First-principles data

Q: What does r²SCAN-L give for Co2CuTa in Fm-3m, No. 225?
A: The near-Fermi-level density of states (DOS, window half-width ≈ 0.4 eV) is 0.492 states/eV per atom.

Task: estimate the DFT-PBEsol result for GaIn2P2Sb in Imm2, No. 44.
Answer: aggregate compressional wave velocity VP 4.534 km/s, S-wave velocity of the polycrystalline material 2.518 km/s and θD from the mean sound velocity 281.0 K

Q: What does DFT-PBEsol give for the (010) surface of CdZnO2 in Cmc21 (19.0 Å film)?
A: The calculated Eg is 0.00 eV.

Task: estimate the GFN1-xTB (tight binding) result for P substituting for Se (site 1 of 2) in NbWS3Se in P3m1 (12.5% P) (remark: doubtful: it relaxed to a cell whose proportions differ from the given one's by over 8%).
Answer: near-Fermi-level density of states (DOS, window half-width ≈ 0.4 eV) 0.598 states/eV per atom

Q: What does DFT-HSE06 give for the (1 1 0) surface of AuSb2Sn in I-42d, No. 122 (9.0 Å thick film) (remark: doubtful: the gap is so narrow that the bands may be crossed or inverted)?
A: The calculated Eg is 0.14 eV.

Q: What does DFT-r2SCAN give for Cd(Pd) (site 1 of 5) in CuIn3Pd12 in P4/mmm, No. 123 (1 of 24 replaced)?
A: The near-Fermi-level density of states (DOS, window half-width ≈ 0.4 eV) is 0.665 states/eV per atom.

Task: estimate the DFT-HSE06 result for IrRh2Sc3Sn3 in P-62m, No. 189 (remark: doubtful: it includes the strain energy of another functional's geometry).
Answer: formation energy -0.99 eV per atom

Task: estimate the DFT-PBEsol result for Pt3AgO6 in Cmmm.
Answer: calculated Eg 0.00 eV

Q: What does DFT (LDA) give for V(Zn)^× in AlMg3Y3Zn2 in P31m, No. 157 (27-atom simulation cell)?
A: The near-Fermi-level density of states (DOS, window half-width ≈ 0.4 eV) is 0.762 states/eV per atom.

Q: What does SevenNet-l3i5 (machine-learned potential) give for Cd(Mg) (next to 3 In, 3 Ir, 4 Mg and 1 Ni) in In2IrMg4Ni in P-6m2, No. 187 (1 of 16 replaced)?
A: The substitutional energy is 0.10 eV.

Task: estimate the DFT-HSE06 result for the (0 0 1) surface of FeGeHf in P4/nmm, No. 129 (6.2 Å thick film).
Answer: calculated direct band gap 1.151 eV

Task: estimate the DFT-PBEsol result for Sn substituting for Si (site 5 of 5) in HfCo2NiSi5 in P3m1 (1 in 20).
Answer: near-Fermi-level density of states (DOS, window half-width ≈ 0.4 eV) 0.382 states/eV per atom

Q: What does SevenNet-l3i5+D3(BJ) (machine-learned potential) give for Zn substituting for Mg (4-fold site) in Mg3Nb6O11 in P-3m1 (1 in 6)?
A: The substitutional energy is 2.78 eV.

Q: What does DFT (LDA) give for bismuth selenoiodide in P2_1/m, No. 11?
A: The hole effective mass (harmonic mean over directions) is 1.753 m_e.

Q: What does TM give for I3In2Na in Immm, No. 71 (remark: doubtful: it includes the strain energy of another functional's geometry)?
A: The formation energy is -0.80 eV per atom.

Task: estimate the DFT-r2SCAN result for the (11-20) surface of Co2Fe2Ni in R3m, No. 160 (6.2 Å thick film).
Answer: WF 4.11 eV

Q: What does DFT-r2SCAN give for As5BiY6 in C2/m, No. 12?
A: The near-Fermi-level density of states (DOS, window half-width ≈ 0.4 eV) is 0.094 states/eV per atom.

Q: What does DFT-r2SCAN give for Ga(Sn) in Au4Mg3Sn in Im-3m, No. 229 (1 of 4 replaced)?
A: The near-Fermi-level density of states (DOS, window half-width ≈ 0.4 eV) is 0.275 states/eV per atom.

Task: estimate the DFT-r2SCAN result for the (1 0 0) surface of BaCaOSb2Sr2 in I4mm, No. 107 (9.9 Å thick film).
Answer: specific surface energy 0.65 J/m²

Task: estimate the DFT-r2SCAN result for the (11-20) surface of Sc3Zn2Ga in P-3m1 (7.0 Å film).
Answer: specific surface energy 1.40 J/m²

Q: What does PET-OMAD-S (machine-learned potential) give for a neutral Ca vacancy in CaMgP in I4/mmm (30-atom cell, from the pure elements)?
A: The defect formation enthalpy ΔHf is 2.49 eV.

Task: estimate the vdW-DF2 result for GePd8 in I4/mmm, No. 139.
Answer: near-Fermi-level density of states (DOS, window half-width ≈ 0.4 eV) 1.069 states/eV per atom

Q: What does DFT-HSE06 give for the (10-10) surface of Ni3Sr2 in P-3m1, No. 164 (7.0 Å thick film)?
A: The WF is 2.80 eV.

Q: What does r²SCAN+rVV10 give for H(i)^× in palladium monotelluride in R-3m, No. 166 (28-atom simulation cell)?
A: The near-Fermi-level density of states (DOS, window half-width ≈ 0.4 eV) is 0.482 states/eV per atom.

Q: What does DFT-PBEsol give for V(Pb)^× (4-fold site) in BiPb3Pt in P4_2/mnm, No. 136 (40-atom simulation cell, with respect to the elemental phases) (remark: doubtful)?
A: The defect formation enthalpy ΔHf is 1.28 eV.

Task: estimate the DFT-HSE06 result for the (1 1 0) surface of ordered SnAs0.8P0.2 in I4/mmm, No. 139 (11.3 Å thick film).
Answer: calculated Eg 0.00 eV

Q: What does DFT-PBEsol give for the (0 0 1) surface of ferberite (iron(II) tungstate) in P2/c, No. 13 (9.8 Å thick film) (remark: doubtful: this method may have relaxed the cell to another structure than the given one)?
A: The ionization energy is 6.21 eV.

Task: estimate the DFT-r2SCAN result for In3Au2P5 in C2/m.
Answer: average distance d_avg from P to the 6 nearest atoms 2.690 Å

Q: What does SevenNet-0 (machine-learned potential) give for ordered Sr0.5Ca0.5Te2 in P4/nbm, No. 125?
A: The Voigt–Reuss–Hill shear modulus is 9.14 GPa, the VRH Young's modulus is 25.16 GPa, the single-crystal elastic constant C11 is 42.98 GPa, the single-crystal elastic constant C12 is 38.05 GPa, the single-crystal elastic constant C13 is 24.62 GPa and the single-crystal elastic constant C33 is 45.27 GPa.

Task: estimate the DFT-HSE06 result for FeNb2Ta3 in Cmmm, No. 65.
Answer: near-Fermi-level density of states (DOS, window half-width ≈ 0.4 eV) 0.927 states/eV per atom, spin polarization P close to the Fermi level 1.63 % and maximum atom-resolved spin moment 2.844 μB

Q: What does CAM-B3LYP give for S(Se)^× (site 1 of 4) in Cd6SSe4Te in Cm, No. 8 (36-atom simulation cell)?
A: The calculated maximum bandgap in the neighbourhood of the Fermi energy is 3.933 eV and the calculated E_gap (HOMO-LUMO) is 3.933 eV.

Q: What does r²SCAN+rVV10 give for In(Co) in AlCo2Si2 in P-3m1, No. 164 (1 of 12 replaced)?
A: The near-Fermi-level density of states (DOS, window half-width ≈ 0.4 eV) is 0.228 states/eV per atom.